Compound & Space group & System & Theory & Remark & Result \\
\hline
Co6 Fe1 Ni1 Pd2 & Amm2, no. 38 & - & DFT-LDA & - & magnetic moment 1.34 μB per atom \\
PdAu3In & C2/c & Al substituting for In, 1 in 6 & GGA-PBEsol & - & density of states within about 0.4 eV of the Fermi level 0.295 states/eV per atom \\
Al1 S5 Te3 Zn7 & P1, no. 1 & two widely spaced dopants & GGA-PBEsol & - & lattice constant a 7.932 Å; lattice constant b 7.928 Å; lattice constant c 13.55 Å; shortest distance between the two Al atoms 5.428 Å \\
Mn1 Pt6 Zn5 & Cmmm, no. 65 & (010) facet, 12.0 Å thick & PBEsol+DMFT & not the ground state & largest lasting moment of a d shell in the paramagnet 3.821 μB; largest instantaneous moment of a d shell 3.932 μB \\
F6 Ra1 Sn1 & R-3, no. 148 & (11-20) facet, 11.3 Å thick & TASK & - & electron affinity 2.11 eV \\
Co7 Nb1 Rh2 Ta2 & P4mm, no. 99 & neutral Ta_Nb defect, supercell size: 48 atoms, reference: pure elements & r2SCAN meta-GGA & - & formation energy -0.28 eV \\
La2 Pd4 Sc1 Si3 & P-4m2, no. 115 & - & r2SCAN meta-GGA & - & density of states within about 0.4 eV of the Fermi level 0.603 states/eV per atom \\
wurtz-kesterite Ag2FeSiS4 & - & - & PBEsol+DMFT & - & largest lasting moment of a d shell in the paramagnet 3.781 μB; largest instantaneous moment of a d shell 3.818 μB \\
Hf2 Mo8 Ti1 V1 & P-4m2, no. 115 & - & vdW-DF & doubtful: it includes the strain energy of another functional's geometry & energy of mixing from TiV3Mo8 and Hf3TiMo8 in the P-4m2 structure 2.694 meV/atom \\
K3 Mn2 O8 & R-3m, no. 166 & neutral Va_O defect (2-fold site), supercell size: 26 atoms, reference: pure elements & GGA-PBEsol & - & formation energy 2.78 eV \\
Ag2 V3 & I4/mmm, no. 139 & Ti_V defect (8-fold site), sublattice concentration 1/15 & r2SCAN meta-GGA & - & lattice constant a 3.048 Å; lattice constant c 16.16 Å; mean distance from the doped site to its 8 nearest neighbours 2.609 Å; change in volume per atom 0.832 % \\
Sn3GeSe4 & P2/c & (110) surface, 10.5 Å film & rMS-RPBEl & - & ionization energy 4.01 eV \\